{"compound": "NiAs2", "system": "slab cut parallel to the (111) plane, thickness t ≈ 10 Å", "method": "DFT (PBE)", "unit-cell parameter a [Å]": 4.148, "average nearest-neighbor distance [Å]": 2.511, "vertical distance between the top and bottom atoms [Å]": 8.254}
{"compound": "hexagonal SiC", "space_group": "P-6m2", "method": "SCAN", "theoretical lowest direct bandgap [eV]": 3.112, "experimental value": "SiC (cubic, F-43m): smallest direct gap = 6.0 eV (300 K)"}
{"compound": "rhombohedral Tl2O", "space_group": "R-3m", "system": "two-dimensional crystal, 4 layers thick", "method": "DFT (LDA)", "ionization energy [eV]": 5.0}
{"compound": "orthorhombic CoAgCu3", "space_group": "Imm2", "system": "(010)-oriented surface, 3.6 Å thin film", "method": "revPBE", "remark": "doubtful: it includes the strain energy of another functional's geometry", "surface formation energy [J/m^2]": 1.4}
{"compound": "trigonal PbZnSSe", "space_group": "P3m1", "system": "(11-20)-oriented surface, 7.9 Å thin film", "method": "DFT (LDA)", "remark": "doubtful: the cells may differ in a second way, such as a distortion that only some of them made, so their differences needn't come from the stated change", "average nearest-neighbor distance [Å]": 2.449, "film thickness (nucleus to nucleus) [Å]": 6.052, "shortest interatomic distance [Å]": 2.324}
{"compound": "beta-PtI2", "space_group": "P2_1/c", "method": "MACE-MPA-0+D3(BJ) (machine-learned potential)", "atomic volume [Å³/atom]": 31}
{"compound": "hexagonal ScAuSi", "space_group": "P-6m2", "system": "Ti on the Sc site (site 1 of 2), x_Ti = 25%", "method": "DFT (r2SCAN)", "average DOS within approximately ±0.4 eV of the Fermi level [states/eV per atom]": 0.304}
{"compound": "ZrTiTe4", "space_group": "P2/m", "system": "sheet, 1 layer", "method": "PBE+D3(BJ)", "remark": "doubtful: the k-mesh, or the interpolation on it, may be too coarse", "average DOS within approximately ±0.2 eV of the Fermi level [states/eV per atom]": 0.339}
{"compound": "tetragonal MoNi", "space_group": "P4/mmm", "system": "(101)-oriented surface, 8.6 Å thin film", "method": "DFT (PBEsol)", "surface formation energy [J/m^2]": 2.6}
{"compound": "TaVN2", "space_group": "P-6m2", "system": "(11-20) surface, 7.2 Å film", "method": "DFT (PBE)", "average DOS within approximately ±0.2 eV of the Fermi level [states/eV per atom]": 0.682}
{"compound": "CaInAlO4", "space_group": "R3m", "system": "(11-20) surface, 5.1 Å film", "method": "DFT (PBEsol)", "electron affinity [eV]": 3.4}
{"compound": "tetragonal SnCuO2", "space_group": "P4mm", "system": "two-dimensional crystal, 2 layers thick", "method": "PBE+D3(BJ)", "energy of cleavage [J/m^2]": 0.4}
{"compound": "hexagonal HfMoN2", "space_group": "P-6m2", "system": "neutral Hf monovacancy, 32-atom cell, μi = μi(pure element)", "method": "MS2", "remark": "doubtful: it includes the strain energy of another functional's geometry", "energy of formation [eV]": 3.6}
{"compound": "TaVP2", "space_group": "Imm2", "system": "(100) surface, 8.1 Å film", "method": "DFT (PBE)", "surface formation energy [J/m^2]": 2.7}
{"compound": "cubic KF", "space_group": "Fm-3m", "system": "(110)-oriented surface, 3.8 Å thin film", "method": "PET-OMat-S (machine-learned potential)", "surface formation energy [J/m^2]": 0.3}
{"compound": "orthorhombic CaZrSi2", "space_group": "Amm2", "method": "DFT (PBE)", "bulk modulus K [GPa]": 87}
{"compound": "rhombohedral Cs2TlGaCl3F3", "space_group": "R3m", "method": "DFT (PBE)", "remark": "doubtful: the cell and its end members may not have kept one structure", "energy relative to the composition-weighted average of Cs2Tl2Cl3F3 and Cs2Ga2Cl3F3 in their R3m forms [meV per atom]": 137.6}
{"compound": "monoclinic ordered AlAs0.75Sb0.25", "space_group": "Pm", "method": "hybrid DFT (HSE06)", "theoretical energy band gap [eV]": 1.5}
{"compound": "rhombohedral ZrNbCN", "space_group": "R3m", "system": "(11-20)-oriented surface, 9.6 Å thin film", "method": "rev-vdW-DF2", "remark": "doubtful: it includes the strain energy of another functional's geometry", "surface formation energy [J/m^2]": 3.0}
{"compound": "tetragonal ordered Cd0.5Hg0.5Te", "space_group": "P-4m2", "method": "MACE-MPA-0 (machine-learned potential)", "atomic volume [Å³/atom]": 37}
{"compound": "PdSe2", "space_group": "Pa-3", "system": "(100) surface, 6.2 Å film", "method": "DFT (PBEsol)", "average DOS within approximately ±0.2 eV of the Fermi level [states/eV per atom]": 0.262}
{"compound": "rhombohedral AlIn2GaO6", "space_group": "R3", "method": "DFT (PBE)", "D_calc [g/cm³]": 6.353, "average nearest-neighbor distance [Å]": 1.976, "unit-cell parameter a [Å]": 5.265, "lattice parameter c [Å]": 13.80, "mean separation ⟨d⟩ between indium and its 6 closest neighbors [Å]": 2.209, "mean separation ⟨d⟩ between gallium and its 6 closest neighbors [Å]": 2.053}
{"compound": "monoclinic In4Ga2Se5S", "space_group": "Cm", "system": "two-dimensional crystal, 2 layers thick", "method": "r2SCAN+D4", "theoretical energy band gap [eV]": 1.5}
{"compound": "BiSbSTe2", "system": "As substituting for Te (next to 3 Sb) in a sheet, 7.14% As", "method": "hybrid DFT (HSE06)", "remark": "doubtful: the k-mesh, or the interpolation on it, may be too coarse", "ionization energy [eV]": 5.4}